iron silicide (Fe2Si) [P-3m1], substitutional indium impurity at the silicon site, 1-in-12 replacement | PBEsol+DMFT | max. long-lived d moment (PM state) 2.322 μB | largest instantaneous d-shell magnetic moment 2.591 μB
TiNbMoCo intermetallic [F-43m], substitutional copper impurity at the cobalt site, 1-in-8 replacement | PBEsol | lattice parameter along the a axis 6.155 Å | mean distance between the dopant and its 8 nearest neighbours 2.687 Å | relative change in volume per atom 0.601 %
Y2Rh2Zn intermetallic [Immm], (100) surface plane, 10.2 Å thick | HSE06 (remark: doubtful) | DOS within ~0.2 eV of EF 0.421 states/eV per atom
copper tin gallium oxide (CuSn2GaO4) [C2/m] | PBEsol | electron effective mass 0.55 m₀
ZnCd2Hg2Se2Te3 [Cm] | AM05 (remark: doubtful: it includes the strain energy of another functional's geometry) | E_mix (ref. Cd3Hg2Se2Te3 and Zn3Hg2Se2Te3, both Cm) 2.132 meV atom⁻¹
europium chromium oxide (EuCrO3) [Pnma], (100) surface plane, 8.1 Å thick | r2SCAN (remark: not the ground state) | DOS within ~0.2 eV of EF 0.587 states/eV per atom | spin polarisation in the vicinity of the Fermi level 100 % | highest spin moment of any atom 6.317 μB
Cu2AlBS4 [I-4], Sn substituting for Al, 1 in 4 | HSE06 (remark: doubtful) | calculated maximum bandgap in the neighbourhood of the Fermi energy 1.302 eV
Ti2CuAl3 intermetallic [P3m1] | r2SCAN-L | DOS within ~0.4 eV of EF 0.704 states/eV per atom
C40 NbGe2, neutral vacant germanium site, germanium-rich, 27 atoms/cell | HSE06 (remark: doubtful: it includes the strain energy of another functional's geometry) | E_f 1.91 eV
calcium palladium oxide (CaPdO3) [Cmcm], substitutional nitrogen impurity at the oxygen site (5-fold site), 1-in-30 replacement | r2SCAN+D3(BJ) | total spin magnetic moment of the cell 1 μB | highest spin moment of any atom 0.717 μB
iron indium oxide (FeIn2O4) [I41/amd], substitutional antimony impurity at the iron site, 1-in-4 replacement | rev-vdW-DF2 | DOS within ~0.4 eV of EF 0.397 states/eV per atom | spin polarisation in the vicinity of the Fermi level -85.35 % | total spin magnetic moment of the cell 11.64 μB | highest spin moment of any atom 3.505 μB
ScAsO4 [P21/c] | r2SCAN | lowest photon energy hν with α ≥ 10 μm⁻¹ 4.169 eV | reflectance (589 nm) 13.61 % | n(589 nm) 2.169 | k (589 nm) 0.000 | n(193 nm) 2.310 | k (193 nm) 1.040
Ag3Cu2InSn2 intermetallic [Pm], substitutional cadmium impurity at the silver site (next to 2 Ag, 4 Cu, 2 In and 3 Sn), 1-in-12 replacement | HISS (remark: doubtful: it relaxed to a cell whose proportions differ from the given one's by over 8%) | DOS within ~0.4 eV of EF 0.242 states/eV per atom
barium titanium tin oxide (Ba2TiSnO6) [Fm-3m], neutral titanium on the tin site, simulation box of 40 atoms | r2SCAN+D3(BJ)-ATM | calculated maximum bandgap in the neighbourhood of the Fermi energy 3.233 eV | calculated HOMO-LUMO gap 3.233 eV
Cu2SnCl6, neutral Sn vacancy in a sheet, 36-atom cell | PBEsol | total spin magnetic moment of the cell 4 μB | highest spin moment of any atom 0.374 μB
AgAl intermetallic [I4mm], neutral vacant silver site (site 4 of 4), simulation box of 24 atoms | PBEsol | DOS within ~0.4 eV of EF 0.367 states/eV per atom